DFT results

Compound, Space group, System, Functional, Result
Hf3Te2, "I4/mmm, no. 139", "Sc_{Hf} center (10-fold site), on 1 of 15 sublattice sites", BEEF-vdW, density of states within about 0.4 eV of the Fermi level 0.673 states/eV per atom
RhCr3S6, "R-3, no. 148", "Zn_{Cr} center (site 2 of 2), on 1 of 9 sublattice sites", DFT-r2SCAN, density of states within about 0.4 eV of the Fermi level 0.376 states/eV per atom; spin polarisation near the Fermi level 10.42 %; net spin moment of the cell 6.465 μB; largest spin moment on one atom 2.853 μB
Sr2Au, Pnnm, "neutral Sr interstitial, 24-atom cell", DFT-PBEsol, density of states within about 0.4 eV of the Fermi level 0.736 states/eV per atom
CoPt5, "P4/mmm, no. 123", "(110)-oriented surface, thickness t = 7.7 Å", DFT-HSE06, density of states within about 0.2 eV of the Fermi level 0.449 states/eV per atom; spin polarisation near the Fermi level -4.29 %; largest spin moment on one atom 2.541 μB